Simulation summary

According to r2SCAN+D4, orpiment (As2S3) (P21/c) has a theoretical isolated monolayer bandgap of 2.58 eV.
At the r2SCAN+D4 level, TaWTe4 (Pmn21) shows a theoretical isolated monolayer bandgap of 0.00 eV.
At the r2SCAN+rVV10 level, 1T-NiTe2 (P-3m1) shows a theoretical isolated monolayer bandgap of 0.00 eV.
At the r2SCAN+D4 level, AlGeTe3 (No. 162) shows a theoretical isolated monolayer bandgap of 1.63 eV.